DFT results

Calculations on L10 NiCu in P4/mmm with PBE yield a ΔHf of 0.1 eV atom⁻¹.
Calculations on MoZr2HfO8 in Pmm2 with r2SCAN (remark: doubtful: it includes the strain energy of another functional's geometry) yield a ΔHf of -3.3 eV atom⁻¹.
Calculations on HfTaW2Si4 in Pmmm with r2SCAN (remark: doubtful: it includes the strain energy of another functional's geometry) yield a ΔHf of 0.0 eV atom⁻¹.
With PET-OMAD-S (machine-learned potential), we obtain for CdS in P6_3/mmc a ΔHf of -0.5 eV atom⁻¹. Measurements on CdS (α, wurtzite, P63mc) find a formation enthalpy of -34.5 kcal/mol (298 K).
With optB88-vdW, we obtain for ScCuTi2O6 in I-42m a ΔHf of -2.9 eV atom⁻¹.
Calculations on Al3Ga4N7 in R3m with PET-OMat-S (machine-learned potential) yield a ΔHf of -0.9 eV atom⁻¹.
With LDA, we obtain for FeCdF4 in P4/mmm a ΔHf of -2.1 eV atom⁻¹.
With PBEsol, we obtain for SnCdPbTe3 in Cm a ΔHf of -0.3 eV atom⁻¹.
Calculations on BiFeZr2Te2 in P-4m2 with MACE-MPA-0 (machine-learned potential) yield a ΔHf of -0.4 eV atom⁻¹.
With PBE, we obtain for YGaN2 in P-6m2 a ΔHf of -0.9 eV atom⁻¹.
Calculations on ZrO2 in Pca21 with PBEsol yield a ΔHf of -3.6 eV atom⁻¹. Experiment gives ZrO2 (baddeleyite, P21/c) a formation enthalpy of -3.8023 eV/atom.
Calculations on TaLaMg2O6 in C2/m with SevenNet-l3i5+D3(BJ) (machine-learned potential) yield a ΔHf of -2.9 eV atom⁻¹.